crystal & case & functional & remark & isotropic As-75 hyperfine coupling of the atom with the most spin (charge state +2) [MHz] \\
\hline
As on Ga's site with added H near the interface of Al2O3 on cation-terminated In0.5Ga0.5As(001) & d = 0.6 Å into In$_{0.5}$Ga$_{0.5}$As, measured from interface 1 (Al$_{2}$O$_{3}$ on the upper, cation-terminated (001) face of In$_{0.5}$Ga$_{0.5}$As) & hybrid DFT (HSE06) & one site in one model; the passivant doesn't stay bonded at the defect; this method missed its lab check & 123.3 \\